Simulation summary

Crystal  Space group  System  Method  Work function Φ [eV]  measured
(011) monoclinic Pt₅Ge surface  C2/m  -  r2SCAN  5.29  -
TaWB  Cmcm  (101) surface  r2SCAN  4.80  -
(211) cubic MgAg₂In surface  Fm-3m  -  r2SCAN  4.06  -
(10-12) hexagonal Sc₃SnN₂ surface  P6₃/mmc  -  r2SCAN  3.17  -
(10-10) hexagonal Pm₃Er surface  P6₃/mmc  -  r2SCAN  3.13  -
(001) orthorhombic ordered Au₂Se₂.₅S₀.₅ surface  Pmmn  -  r2SCAN  5.38  -
(131) orthorhombic Fe₂Ni surface  Cmcm  -  r2SCAN  4.76  -
(11-23) rhombohedral Ta₈Ir surface  R-3  -  r²SCAN+rVV10  4.83  -
(001) orthorhombic BiMnO₃ surface  Pnma  -  r²SCAN+rVV10  4.37  -
(21-30) hexagonal Hf surface  P6/mmm  -  r2SCAN  3.94  Hf (hcp, P63/mmc): work function 3.9 eV (photoemission)
CaNi5Si2  Immm  (001) surface, no spin  r2SCAN  3.02  -
(131) orthorhombic TiWB₃ surface  Cmcm  -  r2SCAN  4.63  -
Ti5InSb2  I4/mcm  (100) surface  r2SCAN  3.34  -
(001) tetragonal Nb₃Te₂ surface  I4/mmm  -  r²SCAN+rVV10  3.90  -
(101) orthorhombic TaVB₃ surface  Cmcm  -  r2SCAN  4.44  -
(101) tetragonal PtInGe surface  P4/nmm  -  r²SCAN+rVV10  4.45  -
La3ZnO  Cmcm  (001) surface  r2SCAN  2.47  -
(130) monoclinic Mg₈In surface  C2/m  -  r2SCAN  3.69  -
(310) tetragonal La₅IrS₄ surface  I4/m  -  r2SCAN  2.52  -
ScTi4N5  I4/m  (310) surface  r2SCAN  2.53  -
Pt5HgP  P4/mmm  (001) surface  r2SCAN  5.44  -
(110) Cu3Au-type ScIr₃ surface  -  -  r2SCAN  4.42  -
(100) tetragonal Tm₂MgGe₂ surface  P4/mbm  -  r2SCAN  3.94  -
(001) orthorhombic SrNi₂P₄ surface  Fddd  spin polarisation off  r2SCAN  3.16  -